DFT results

| Compound | Case | Theory | Remark | Electronic energy of the product complex relative to the separated reactants [kJ/mol] |
|---|---|---|---|---|
| Si-N cleavage by F⁻(aq) + NH4⁺(aq) in Si(NH2)(OH)2-NHSiH3 (SiN cluster model) | associative route in 1 M pre-associated etchant with 3 extra explicit solvent waters | ωB97M-V/SMD//B3LYP-D4 | this method missed its lab check | -108.5 |
| Ti-O bond breaking by HF2⁻(aq) in TiO2 modeled as a Ti(OH)3-OTi(OH)3 cluster | no additional explicit H2O molecules, 1 mol/L etchant, path in which the incoming group first binds to the metal | ωB97M-V/SMD//B3LYP-D4 | this method missed its lab check; includes the metal's uptake of water; the metal may hold too few waters; with so few waters the separated reactants lie too high, so the etchant seems too reactive; forms with a further bridge, which can be much lower, were left out | -102.2 |
| aqueous cleavage of the Si-O bond of SiF3-OAl(OH)3⁻ (a cluster model of a silicate of Al) by acid hydrolysis with H3O⁺ | microsolvated by 3 extra waters, 1 mol/L etchant, associative route | ωB97M-V/SMD//B3LYP-D4 | this method missed its lab check; includes the metal's uptake of water; the metal may hold too few waters; forms with a further bridge, which can be much lower, were left out | -80.4 |
| hydrolytic scission of the Si–O linkage of Si(NH2)2(OH)-OSiH3, a molecular model of silicon oxynitride, facilitated by NH3 in aqueous medium | microsolvated by 3 extra waters, 1 mol/L etchant, associative route | ωB97M-V/SMD//B3LYP-D4 | this method missed its lab check | -37.8 |